Calculated properties

According to rev-vdW-DF2, the surface reaction Al(N(CH3)2)2I(ads) → Al(N(CH3)2)I(ads) + N(CH3)2(ads) on Al3Sc(111) with mixed Al/Sc termination (remark: this method missed its lab check) has a barrier height from the adsorbed reactant to the transition state of 0.65 eV and an apparent activation energy relative to the gas-phase reactant of -1.55 eV.

At the optB88-vdW//rev-vdW-DF2 level, the reaction Co(PF3)* → Co* + PF3* on Co/Si-terminated CoSi(100) precovered with 15.4 Si per nm² (1.17 nm² cell) (remark: the same calculation in rev-vdW-DF2 missed its lab check on clean surfaces' barriers; the surface itself rearranges; the layer rearranges into a higher form than its reference, and a lower one may exist; the barrier may be too high, as the path starts above the reactants' lowest state) shows a barrier height from the adsorbed reactant to the transition state of 0.96 eV and a reverse reaction barrier with respect to separately adsorbed products of 0.34 eV.

At the r2SCAN+rVV10//rev-vdW-DF2 level, CHCHCHC* -> CHCHCH* + C* at the Si-terminated tetragonal WSi2 (112) surface (remark: the same calculation in rev-vdW-DF2 missed its lab check; the surface itself rearranges; the barrier may be too low, as DFT didn't follow the whole path; a much lower path may exist) shows a barrier height from the adsorbed reactant to the transition state of 1.84 eV.

At the RPBE//rev-vdW-DF2 level, HCHO(ads) → HCO(ads) + H(ads) on IrAl(110) with mixed Al/Ir termination shows a barrier height from the adsorbed reactant to the transition state of 0.49 eV and an apparent activation energy relative to the gas-phase reactant of -0.09 eV.

According to RPBE//rev-vdW-DF2, Al(CH3)Cl2* → AlCl2* + CH3* on Al-terminated γ-TiAl(110) has a barrier height from the adsorbed reactant to the transition state of 0.41 eV and an apparent activation energy relative to the gas-phase reactant of -0.55 eV.

According to optB88-vdW//rev-vdW-DF2, breakdown of CCCC already adsorbed on Al/Rh-terminated RhAl(110) into CCC* and adsorbed C (remark: the same calculation in rev-vdW-DF2 missed its lab check) has a barrier height from the adsorbed reactant to the transition state of 2.27 eV.

At the rev-vdW-DF2 level, SiHBr3* → SiHBr2* + Br* on the Si-terminated Mo3Si(110) surface (remark: this method missed its lab check; it probably has a faster way to split; DFT didn't follow the whole path) shows a barrier height from the adsorbed reactant to the transition state of 0.02 eV and an apparent activation energy relative to the gas-phase reactant of -0.59 eV.

According to r2SCAN+rVV10//rev-vdW-DF2, the reaction Ir(Me-amd)* → Ir* + Me-amd* on Si-terminated IrSi(011) (axes b < a < c) (Me-amd: N,N'-dimethylacetamidinate) (remark: the same calculation in rev-vdW-DF2 missed its lab check) has a barrier height from the adsorbed reactant to the transition state of 1.00 eV.